Calculated properties

1. TaC (Fm-3m), freestanding 1.12 nm (100) film, number of atomic layers N = 5: PBEsol on rescaled r2SCAN geometries DOS at EF 0.319 states/(eV atom)
2. LaSi2 (I41/amd), randomly placed La atoms on Si sites, 6.2 per 100 lattice sites, or 9% of the Si sites: DFT-PBEsol (remark: from only two cells; the lattice partly rebuilt itself on relaxing; a cell changed shape, which a film might not allow) DOS at EF 0.54 states/(eV atom)
3. CuAl2 (I4/mcm), randomly placed Co atoms on Cu sites, 2.9 per 100 lattice sites, or 9% of the Cu sites: LDA on PBEsol geometries DOS at EF 0.37 states/(eV atom)
4. NiSi (Pnma), randomly placed Sn atoms on Si sites, 6.2 per 100 lattice sites, or 12% of the Si sites: LDA on PBEsol geometries DOS at EF 0.27 states/(eV atom)
5. Ta2N (P-3m1), randomly distributed substitutional F on N sites, 12.1 defects per 100 lattice sites, i.e. 36% of the N sublattice: r2SCAN on PBEsol geometries (remark: the lattice partly rebuilt itself on relaxing; a cell changed shape, which a film might not allow) DOS at EF 0.45 states/(eV atom)
6. Nb3Al (Pm-3n), randomly distributed substitutional Nb on Al sites, 6.2 defects per 100 lattice sites, i.e. 25% of the Al sublattice: DFT-PBEsol DOS at EF 1.1 states/(eV atom)
7. PdSi (Pnma), freestanding 0.56 nm (100) film, atomic layers: 8, termination: Si on Pd (both surfaces), as-cut outer layer spacing: 0.97 Å: RPBE on rescaled r2SCAN geometries DOS at EF 0.516 states/(eV atom)
8. NiAl (Pm-3m), randomly distributed substitutional Pt on Ni sites, 25.0 defects per 100 lattice sites, i.e. 50% of the Ni sublattice: r2SCAN on PBEsol geometries DOS at EF 0.34 states/(eV atom)
9. PtAl (P213), freestanding 0.73 nm (100) film, film of 6 atomic layers, two mixed Al/Pt surfaces cut 0.92 Å above the underlying Al/Pt layer, top surface covered with an ordered fluorine adlayer of 4.2 atoms nm⁻²: DFT-r2SCAN density of states at the Fermi energy per conductor atom 0.244 states/(eV atom)
10. MoP (P-6m2), free-standing 1.13 nm thick (11-20) film, 7 atomic layers, with 5.6 H atoms/nm² adsorbed in an ordered layer on the top face: PBEsol on rescaled r2SCAN geometries (remark: functionals differ widely on its moments) density of states at the Fermi energy per conductor atom 0.873 states/(eV atom)
11. Pd2Al3 (P-3m1), freestanding 0.84 nm (11-20) film, number of atomic layers N = 4: PBEsol + non-self-consistent spin-orbit coupling on rescaled r2SCAN geometries DOS at EF 0.383 states/(eV atom)
12. Ru (P63/mmc), randomly distributed substitutional Zr on Ru sites, 3.1 defects per 100 lattice sites: DFT-PBEsol DOS at EF 0.80 states/(eV atom)